DFT results

WN in Pm-3m, neutral W vacancy, 48-atom cell / r2SCAN / density of states within about 0.4 eV of the Fermi level 0.247 states/eV per atom
ZrGe3(001) in Cmcm, film thickness 7.6 Å / LDA (remark: doubtful: it includes the strain energy of another functional's geometry) / surface energy 1.21 J/m²